DFT results

* Mn8Ni6Si3 (Pm-3m): r²SCAN calculated density 6.40 g/cm³, energy above the convex hull of competing phases 529 meV per atom, cohesion energy 3.88 eV atom⁻¹, DOS at the Fermi level 0.43 per eV per atom
* Fe2Ge2O7 (C2/m): r²SCAN calculated density 4.82 g/cm³, energy above the convex hull of competing phases 76 meV per atom, cohesion energy 5.04 eV atom⁻¹
* Pt5SnSi (P4/mmm): r²SCAN calculated density 16.72 g/cm³, cohesion energy 5.76 eV atom⁻¹, DOS at the Fermi level 0.138 per eV per atom
* molybdenum pentoxide (Mo2O5) (C2/m): r²SCAN+U calculated density 4.34 g/cm³, energy above the convex hull of competing phases 92 meV per atom